First-principles data

According to HSE06, a Si vacancy with added 4 H near the interface of SiO2 on Si0.75Ge0.25(110) strained to Si (2.9 Å into the Si0.75Ge0.25 from interface 1) (remark: one site in one model; includes a wider rearrangement of the stack; its rebonding leaves an atom further out short of a bond; not checked against measurements) has a binding energy (positive if bound) relative to 4 separate atoms of interstitial H 9.5 Å into the Si0.75Ge0.25 (Fermi level at the VBM of Si0.75Ge0.25) of 5.94 eV and a binding energy (positive if bound) relative to 4 separate atoms of interstitial H 9.5 Å into the Si0.75Ge0.25 (Fermi level at mid-gap of Si0.75Ge0.25) of 7.73 eV.